Computed values

wurtzite GaN (P63mc), As on N's site next to Mn on Ga's site, charge 0, spin 2, about C3v symmetry, nucleus: Ga with 4 N at 1.94 to 2.01 Å, 4.55 Å from the atom with the most spin
functional: DD-PBE0 on HSE06 geometries
remark: the isotropic part lacks core polarization
⁶⁹Ga isotropic hyperfine coupling: 5.33 MHz
b(⁶⁹Ga) (axial hf term, A∥ = a + 2b): 0.33 MHz

gaseous AlH2(NH3), name: amminedihydridoaluminium
functional: binary-encounter-Bethe (BEB) theory on Hartree-Fock orbitals with an ωB97M-V threshold
remark: this method missed its lab check
peak electron-impact TICS: 7.96 Å²

gaseous GeH2(PMe3), name: dihydrido(trimethylphosphine)germanium
functional: binary-encounter-Bethe (BEB) theory on G0W0 levels//ωB97X-D3(BJ)
remark: not checked against measurements
incident electron energy at maximum ionization cross section: 61 eV

HfO2 (hafnium oxide) (Pca21, #29), N–Si defect pair (N_O–Si_Hf), charge 0, spin 1/2, on the O site with 3 Hf at a mean 2.10 Å, about C1 symmetry, nucleus: Si with 4 O at 1.69 to 1.97 Å and 1 N at 1.83 Å, part of the defect, 1.83 Å from the atom with the most spin
functional: HSE06 hybrid DFT
remark: this charge is never the stable one; the electron may be partly the host's own; the isotropic part lacks core polarization
²⁹Si HFC Axx (principal value of smallest magnitude): 39.8 MHz
middle principal silicon-29 HFC value by magnitude: 41.3 MHz
largest-magnitude principal value of the ²⁹Si hyperfine tensor: 43.0 MHz